| compound | symmetry | method | result | observed |
|---|---|---|---|---|
| TlGaSnSe4 | P2 | DFT-r2SCAN | density 5.44 g/cc; formation energy with respect to competing phases 50 meV per atom; cohesive energy Ec 3.14 eV atom⁻¹ | TlGaSnSe4 (cubic, Pa-3): density = 5.77 g/cm³ (X-ray density) |
| Sr2MnUO6 | R-3 | r2SCAN+U | density 6.56 g/cc | Sr2MnUO6 (distorted perovskite, P21/c): density = 6.6 g/cm³ (from lattice constant, X-ray) |
| RbOsO3 | Pn-3 | DFT-r2SCAN | density 7.57 g/cc; cohesive energy Ec 4.91 eV atom⁻¹ | - |
| LiSrAlF6 | F-43m | DFT-PBE | density 3.45 g/cc; formation energy with respect to competing phases 49 meV per atom; cohesive energy Ec 5.04 eV atom⁻¹ | LiSrAlF6 (trigonal, P-31c): density = 3.45 g/cm³ (300 K) |
| NaFeN | P4/nmm | r2SCAN+rVV10 | density 3.24 g/cc; formation energy with respect to competing phases 173 meV per atom; cohesive energy Ec 3.67 eV atom⁻¹; N(EF) 0.45 per eV per atom | - |
| KAs4O6I | P6/mmm | r2SCAN+rVV10 | density 4.29 g/cc; formation energy with respect to competing phases -38 meV per atom; cohesive energy Ec 4.05 eV atom⁻¹ | - |
| LiPbF3 | R-3 | rev-vdW-DF2 | density 6.46 g/cc | - |
| TiNb2Ni4Pt3 | Cm | DFT-PBE | density 12.35 g/cc; formation energy with respect to competing phases 40 meV per atom; cohesive energy Ec 6.02 eV atom⁻¹; N(EF) 0.55 per eV per atom | - |
| RbOH·3H2O | Cm | r2SCAN+rVV10 | density 2.40 g/cc; formation energy with respect to competing phases 30 meV per atom; cohesive energy Ec 3.56 eV atom⁻¹ | - |
| LiAg4As2 | R-3m | DFT-r2SCAN | density 7.62 g/cc; formation energy with respect to competing phases 93 meV per atom; cohesive energy Ec 2.76 eV atom⁻¹; N(EF) 0.32 per eV per atom | - |
| NiCrO3 | P-1 | r2SCAN+U | density 5.50 g/cc; formation energy with respect to competing phases 41 meV per atom | - |
| Ba3Ir2O9 | R-3m | DFT-r2SCAN | density 7.98 g/cc; cohesive energy Ec 5.18 eV atom⁻¹ | - |
| Al2SiO5 | C2/c | DFT-r2SCAN | density 3.99 g/cc; formation energy with respect to competing phases 85 meV per atom; cohesive energy Ec 6.38 eV atom⁻¹ | Al2SiO5 (β): density = 3.25 g/cm³ |
| LiBe2H5 | P21 | DFT-PBE | density 0.75 g/cc; cohesive energy Ec 2.68 eV atom⁻¹ | - |
| YTiGe | I4/mmm | DFT-PBE | density 5.47 g/cc; formation energy with respect to competing phases 23 meV per atom; cohesive energy Ec 5.09 eV atom⁻¹; N(EF) 0.83 per eV per atom | - |
| Tl2HgI4 | P21/c | r2SCAN+rVV10 | density 6.41 g/cc; formation energy with respect to competing phases 42 meV per atom; cohesive energy Ec 2.14 eV atom⁻¹ | - |